[r2SCAN+rVV10] InGaZnO4 glass, reaction Ga-O + NH3 → Ga-NH2 + H-O of one molecule with one Ga-O bond, at one 1.84 Å bond picked as typical, with the attacked Ga bonded to 4 O, and the leaving O to 2 Ga and 1 Zn at angles of 115° and 122° to the bond, with the molecule beside it, before it reacts (remark: a learned potential made the glass; other bonds change too): Bader charge on Ga at the site of attack = 1.90 e, QTAIM charge of the leaving O atom = -1.30 e, q_Bader(N of the molecule) = -1.38 e, atoms-in-molecules (AIM) net charge of the transferred hydrogen = 0.48 e